Simulation summary

Crystal	Symmetry	Functional	Result
Mg3WO6	I4/mmm	HSE06	calculated direct gap Eg^dir 1.51 eV; calculated band gap including spin-orbit coupling 1.42 eV
Mo7N13	P-3m1	r²SCAN+rVV10	formation energy per atom -0.5 eV atom⁻¹